Calculated properties

When the (110) surface of CsK in P4/mmm (12.2 Å film) is calculated with PBEsol+D3(BJ), the surface energy is 0.14 J/m².
We ran PBEsol on the TiPdSi₂ (1 0 0) surface in Pmn2₁ (thickness t = 3.9 Å) and found that its surface energy is 1.47 J/m².
We ran PBEsol on the (10-10) surface of Mo3CP2 in R32 (4.7 Å film) and found that its surface energy is 2.42 J/m².
We ran PBEsol on the (010) surface of ZrTiSi2 in Pmn21 (20.3 Å film) (remark: doubtful: it includes the strain energy of another functional's geometry) and found that its surface energy is 2.63 J/m².
When the TaNbRu₂ (1 0 0) surface in P2/m (thickness t = 4.5 Å) is calculated with PBEsol, the surface energy is 2.37 J/m².
When the NiAg₂Cu₂Al₅ (0 1 0) surface in Cm (thickness t = 4.1 Å) is calculated with MACE-MPA-0 (machine-learned potential), the surface energy is 1.00 J/m².
We ran PBEsol on the MoGeSi (1 0 0) surface in Pnma (thickness t = 12.4 Å) and found that its surface energy is 2.29 J/m².
We ran SevenNet-0 (machine-learned potential) on the Mg₄AlSb (112̄0) surface in R3̄m (thickness t = 7.0 Å) and found that its surface energy is 0.47 J/m².
We ran PBEsol on the (10-10) surface of RuNi in R-3m (4.5 Å film) and found that its surface energy is 2.92 J/m².
We ran PET-OMat-S (machine-learned potential) on the NiFe (0 0 1) surface in Pmma (thickness t = 12.9 Å) and found that its surface energy is 2.06 J/m².
We ran rigid-ion Morse (force field) on the ZnSn₂O₅ (0 0 1) surface in Cmcm (thickness t = 15.4 Å) and found that its surface energy is 2.00 J/m².
When the wurtzite cadmium telluride (101̄0) surface in P6₃mc (thickness t = 11.9 Å) is calculated with PET-OMat-S+D3(BJ) (machine-learned potential), the surface energy is 0.33 J/m².